Simulation summary

Calculations on a 2D sheet of H₃NaO₂ (space group Pbca) (2 layers) with rVV10 yield a VBM depth below vacuum of 5.59 eV.